First-principles data

cleavage of the Mo–O bond by aqueous F⁻ in the MoO2(OH)-OMoO2OH cluster model of MoO3, 6 extra explicit H2O, [etchant] = 1 M, incoming ligand coordinates to the metal first by LC-ωPBE-D3(BJ)/SMD//B3LYP-D4 (remark: this method missed its lab check; includes the metal's uptake of water; the metal may hold too few waters; forms with a further bridge, which can be much lower, were left out) => complexation free energy at 25 °C (reactant complex minus separated reactants) -39.0 kJ/mol, Gibbs free energy difference ΔG at 25 °C of transition state 1 (Mo-F formation accompanied by H transfer) with respect to the sum of the isolated reactants -18.8 kJ/mol, Gibbs free energy of the intermediate (bond intact, new non-water ligand on the metal) relative to the separated reactants at 25 °C -64.2 kJ/mol, free energy of the product complex with respect to the isolated reactants at 25 °C -34.7 kJ/mol